We ran r2SCAN on SnGe2Si5 (P3m1) and found that its density of states N(E) averaged over approximately E_F ± 0.4 eV is 0.089 states/eV per atom.